Calculated properties

r2SCAN meta-GGA gives cubic RhMnZrGe [F-43m, #216] a D_calc of 9.122 g cm⁻³, an avg. NN distance rNN of 2.669 Å, a unit cell dimension a of 6.164 Å and an average Zr-site bond length (8 nearest neighbors) of 2.669 Å.
HISS gives Ca3BeN2O [P4/mmm] (remark: without LO-TO splitting) a highest Γ-point phonon frequency of 1295 1/cm.
DFT (PBEsol) gives rhombohedral Pd3PtY2 [R-3m, #166] a lowest q = 0 optical phonon frequency ν_opt (minus sign if imaginary) of 15.67 1/cm.
PET-OMAD-S (machine-learned potential) predicts that orthorhombic BiSn2AsSe5 [Cmc21, #36] has an atomic volume of 27.0 Å³/atom.